Simulation summary

conversion of adsorbed CH₃NCCH₂ and adsorbed oxygen into adsorbed CH₃NCCH and adsorbed OH on Ru(10-11) by r²SCAN+rVV10//rev-vdW-DF2 (remark: not checked against measurements) -> reaction energy at infinite separation of the adsorbed species 0.21 eV
Mo(110) clean surface, reaction GeH4 → GeH3* + H* (dissociative adsorption), 1.12 nm² slab cell by r²SCAN+rVV10 (remark: not checked against measurements; other bonds change too) -> energy change on going from the separated reactants to the product -4.53 eV